Calculated properties

Formula; Symmetry; System; Theory; Surface formation energy [J/m2]
monoclinic Ca6AuMg(100); C2/m, No. 12; slab thickness = 11.8 Å; GGA-PBE; 0.40